DFT results

Calculations on LaYCu<sub>2</sub>O<sub>6</sub> (R32, no. 155) with hybrid DFT (HSE06) yield a calculated band gap of 0.0 eV.
With DFT-PBEsol, we obtain for orthorhombic barium titanium oxide (shear strain of +4.5% between the [010] and [001] directions) an energy relative to the unstrained cell of 2.036 meV/atom and a shear stress of 1.345 GPa.
Calculations on InAl<sub>2</sub>SbAs<sub>2</sub> (P3m1, no. 156) with PET-OMAD-S (machine-learned potential) yield a bulk modulus of 56 GPa.
With LAK, we obtain for Sc2HfIr2 (P-3m1) (remark: doubtful: it includes the strain energy of another functional's geometry) an energy of formation of -1.0 eV per atom.